At the PBEsol level, trigonal Ga₃InSb₄ (P3m1) shows an enthalpy of formation of -0.1 eV per atom. According to PBE+SOC, trigonal GaGe₂SbTe₅ (P3m1) (remark: doubtful: it includes the strain energy of another functional's geometry) has an enthalpy of formation of -0.1 eV per atom. Measurements on TiP (hexagonal, P63/mmc) find a formation enthalpy of -1.47 eV/atom (298 K). At the PBEsol level, TiP (Fm-3m) (started as C2/m) shows an enthalpy of formation of -1.2 eV per atom. At the PBE level, SnGe3S2Se2 (Pm) (remark: doubtful: it includes the strain energy of another functional's geometry) shows an enthalpy of formation of -0.3 eV per atom. According to PBE, hexagonal AlCuGd (P6₃/mmc) has an enthalpy of formation of -0.4 eV per atom. According to MACE-MPA-0+D3(BJ) (machine-learned potential), In3P2As (P3m1) (P3m1 order with 17% unlike pairs) has an enthalpy of formation of -0.2 eV per atom. According to LDA, orthorhombic AlPSe₄ (I222) (remark: doubtful: it includes the strain energy of another functional's geometry) has an enthalpy of formation of -0.3 eV per atom. At the PET-OMat-S+D3(BJ) (machine-learned potential) level, hexagonal AlB₃P₄ (P6̄m2) shows an enthalpy of formation of 0.5 eV per atom. At the PBE level, Ta3VS10 (Cm) shows an enthalpy of formation of -0.7 eV per atom. At the LDA level, rhombohedral AlGa₅N₆ (R3) (remark: doubtful: it includes the strain energy of another functional's geometry) shows an enthalpy of formation of -1.0 eV per atom. In experiments on CoGa (Pm-3m), the formation enthalpy is -71 kJ/mol (B2). At the PBE level, B2 CoGa shows an enthalpy of formation of -0.3 eV per atom. At the vdW-DF-C09 level, trigonal C₃Ge₂Mo₃Sn₂ (P3m1) shows an enthalpy of formation of 0.5 eV per atom.